Calculated properties

| Formula | Space group | Method | Bulk modulus [GPa] |
|---|---|---|---|
| trigonal HfV3Ga2C2 | P3m1, #156 | PET-OMat-S (machine-learned potential) | 149 |